[PET-OMat-S (machine-learned potential)] Ga4P3Sb (space group I-42m): formation enthalpy = -0.31 eV atom⁻¹
[GGA-PBEsol] monoclinic Cd₂Ge₂As₃P (space group C2, monoclinic): formation enthalpy = -0.07 eV atom⁻¹
[SevenNet-l3i5 (machine-learned potential)] trigonal CoNi₅Mn₂ (space group P3m1, trigonal): formation enthalpy = 0.07 eV atom⁻¹
[BLYP] hexagonal SnIrHf (space group P6̄2m, hexagonal) (remark: doubtful: it includes the strain energy of another functional's geometry): formation enthalpy = -0.51 eV atom⁻¹
[HSE06+D3(BJ)] orthorhombic CuOBr (space group Pna2₁, orthorhombic): formation enthalpy = -0.22 eV atom⁻¹
[r²SCAN] trigonal CuCo₂Ti₃ (space group P3̄m1, trigonal): formation enthalpy = -0.29 eV atom⁻¹
[LDA] hexagonal Cu₂Rh₃Ba (space group P6/mmm, hexagonal): formation enthalpy = 0.01 eV atom⁻¹
[vdW-DF-cx] tetragonal Cr₇V (space group P4/mmm, tetragonal) (remark: doubtful: it includes the strain energy of another functional's geometry): formation enthalpy = -0.04 eV atom⁻¹
[LDA] orthorhombic Sn₂Ti (space group Fddd, orthorhombic) (remark: doubtful: it includes the strain energy of another functional's geometry): formation enthalpy = -0.30 eV atom⁻¹
[SCAN] tetragonal Ag₄AuSc₅ (space group P4/mmm, tetragonal) (remark: doubtful: it includes the strain energy of another functional's geometry): formation enthalpy = -0.52 eV atom⁻¹
[LDA] hexagonal SnTe₂ (space group P6₃mc, hexagonal) (remark: doubtful: it includes the strain energy of another functional's geometry): formation enthalpy = -0.09 eV atom⁻¹
[GGA-PBEsol] trigonal PdCo₉Fe₂ (space group P3m1, trigonal): formation enthalpy = 0.07 eV atom⁻¹
[PET-OMAD-S (machine-learned potential)] BaAu2Si (space group P63/mmc): formation enthalpy = -0.46 eV atom⁻¹
[GGA-PBEsol] trigonal Al₆Cu₂CoIr (space group P3m1, trigonal): formation enthalpy = -0.49 eV atom⁻¹
[r²SCAN] rhombohedral MoSrF₆ (space group R3̄, rhombohedral): formation enthalpy = -3.27 eV atom⁻¹
[PBEsol+D3(BJ)] hexagonal Cu₅Hg (space group P6̄2m, hexagonal) (remark: doubtful: it includes the strain energy of another functional's geometry): formation enthalpy = 0.08 eV atom⁻¹
[vdW-DF2] monoclinic SnCuAgTe₃ (space group P2₁/m, monoclinic) (remark: doubtful: it includes the strain energy of another functional's geometry): formation enthalpy = 0.16 eV atom⁻¹
[mBEEF] trigonal Ir₃MoSi₅ (space group P3m1, trigonal): formation enthalpy = -0.44 eV atom⁻¹
[LDA] C27H20OSe2 (space group P-1) (remark: doubtful: it includes the strain energy of another functional's geometry): formation enthalpy = 0.01 eV atom⁻¹
[SG4] Hf3Sn (space group Pm-3n): formation enthalpy = -0.31 eV atom⁻¹
[LDA] trigonal HgGe₃C₂ (space group P3m1, trigonal) (remark: doubtful: it includes the strain energy of another functional's geometry): formation enthalpy = 0.97 eV atom⁻¹
[optB88-vdW] rhombohedral Au₅Ge (space group R32, rhombohedral): formation enthalpy = 0.04 eV atom⁻¹
[r²SCAN] monoclinic PbGeAs₂O₈ (space group C2/m, monoclinic): formation enthalpy = -1.51 eV atom⁻¹
[GGA-PBEsol] monoclinic K₂SiS₃ (space group C2/m, monoclinic): formation enthalpy = -1.14 eV atom⁻¹
[PET-OMat-S (machine-learned potential)] orthorhombic Ru₃WV₂Si₃ (space group Amm2, orthorhombic): formation enthalpy = -0.40 eV atom⁻¹
[r²SCAN] BaSrAgBi (space group F-43m): formation enthalpy = -0.75 eV atom⁻¹
[SG4] triclinic SnCd₂Pb₂Se₅ (space group P1̄, triclinic), P-1 order with 60% unlike pairs (remark: doubtful: it includes the strain energy of another functional's geometry): formation enthalpy = -0.47 eV atom⁻¹
[GGA-PBEsol] ZnAlGaSe2Te2 (space group C2): formation enthalpy = -0.52 eV atom⁻¹
[SevenNet-0 (machine-learned potential)] tetragonal Pb₅GaMg₄ (space group P4/mmm, tetragonal): formation enthalpy = -0.02 eV atom⁻¹
[mBEEF] rhombohedral Sb₄SeS₂ (space group R3̄m, rhombohedral) (remark: doubtful: it includes the strain energy of another functional's geometry): formation enthalpy = -0.07 eV atom⁻¹
[RPA@r2SCAN] Pd3Sn (space group Fm-3m) (remark: doubtful: it includes the strain energy of another functional's geometry): formation enthalpy = -0.55 eV atom⁻¹
[PET-OMAD-S (machine-learned potential)] trigonal ZnHgCd₄Se₆ (space group P3m1, trigonal): formation enthalpy = -0.51 eV atom⁻¹